Ba3Zr2O7 (space group I4/mmm), +1.5% shear strain between [110] and [001]
functional: GGA-PBEsol
electron band mass: 0.51 m₀

sinoite (Si2N2O), (010) plane strained biaxially by +2.4%
functional: GGA-PBE
electron band mass: 0.45 m₀

VTaCu6Se8 (space group P-4m2), (001) plane strained biaxially by -1%
functional: GGA-PBEsol
electron band mass: 1.27 m₀

YIn3Sc4N8 (space group Pm)
functional: GGA-PBEsol
remark: doubtful
electron band mass: 0.41 m₀